First-principles data

DFT-r2SCAN gives monoclinic Pd$_{10}$ZnAg (C2/m, monoclinic) a speed of sound (shear waves, polycrystal) of 1.973 km/s and an elastic-constant Debye temperature T$_{D}$ of 269.1 K. DFT-PBEsol predicts that MgCd2Zn2S5 (Cm) has a speed of sound (shear waves, polycrystal) of 2.365 km/s and an elastic-constant Debye temperature T$_{D}$ of 282.7 K. PET-OMat-S (machine-learned potential) predicts that BaSrVO4 (Cmcm) has a speed of sound (shear waves, polycrystal) of 3.138 km/s and an elastic-constant Debye temperature T$_{D}$ of 422.7 K. PET-OMat-S (machine-learned potential) gives rhombohedral NbCoNi$_{3}$Ag (R3m, rhombohedral) a speed of sound (shear waves, polycrystal) of 3.021 km/s and an elastic-constant Debye temperature T$_{D}$ of 429.6 K. DFT-PBEsol gives tetragonal ordered In$_{0.2}$Al$_{0.8}$Sb (I$\bar{4}$, tetragonal) a speed of sound (shear waves, polycrystal) of 2.438 km/s and an elastic-constant Debye temperature T$_{D}$ of 259.7 K. SevenNet-0 (machine-learned potential) predicts that TaAgPt3 (Cm) has a speed of sound (shear waves, polycrystal) of 1.552 km/s and an elastic-constant Debye temperature T$_{D}$ of 206.5 K. PET-OMat-S (machine-learned potential) predicts that orthorhombic ordered Cs$_{0.5}$Rb$_{0.5}$LiCdTe$_{2}$ (C222, orthorhombic) has a speed of sound (shear waves, polycrystal) of 1.369 km/s and an elastic-constant Debye temperature T$_{D}$ of 139.7 K. DFT (LDA) predicts that tetragonal ordered MnPt$_{5}$As$_{0.5}$P$_{0.5}$ (I4/mmm, tetragonal) has a speed of sound (shear waves, polycrystal) of 2.219 km/s and an elastic-constant Debye temperature T$_{D}$ of 302.3 K. MACE-MPA-0 (machine-learned potential) predicts that Ba2Cd2Se3SO16 (P1) has a speed of sound (shear waves, polycrystal) of 2.096 km/s and an elastic-constant Debye temperature T$_{D}$ of 280.9 K. PET-OMAD-S (machine-learned potential) gives Ca4GeTe3S2 (P1) a speed of sound (shear waves, polycrystal) of 2.552 km/s and an elastic-constant Debye temperature T$_{D}$ of 279.8 K. PET-OMAD-S (machine-learned potential) predicts that monoclinic ordered Cd$_{0.375}$Hg$_{0.125}$Mg$_{0.5}$S$_{0.25}$Se$_{0.75}$ (Cm, monoclinic) has a speed of sound (shear waves, polycrystal) of 1.703 km/s and an elastic-constant Debye temperature T$_{D}$ of 192.4 K. PET-OMat-S (machine-learned potential) predicts that trigonal ordered Ag$_{2}$Al$_{0.5}$Ga$_{0.5}$ (P321, trigonal) has a speed of sound (shear waves, polycrystal) of 1.906 km/s and an elastic-constant Debye temperature T$_{D}$ of 247.2 K. DFT-r2SCAN gives Mg2Y2Ag3Au (I4mm) a speed of sound (shear waves, polycrystal) of 1.970 km/s and an elastic-constant Debye temperature T$_{D}$ of 238.4 K. DFT-PBEsol gives hexagonal PdNi$_{5}$ (P$\bar{6}$m2, hexagonal) a speed of sound (shear waves, polycrystal) of 2.805 km/s and an elastic-constant Debye temperature T$_{D}$ of 418.3 K. DFT-PBEsol gives hexagonal CrPt$_{3}$ (P6$_{3}$/mmc, hexagonal) a speed of sound (shear waves, polycrystal) of 2.376 km/s and an elastic-constant Debye temperature T$_{D}$ of 325.9 K. PET-MAD-S 1.6 (machine-learned potential) gives triclinic Mg$_{6}$S$_{4}$TeSe (P1, triclinic) a speed of sound (shear waves, polycrystal) of 2.679 km/s and an elastic-constant Debye temperature T$_{D}$ of 306.4 K.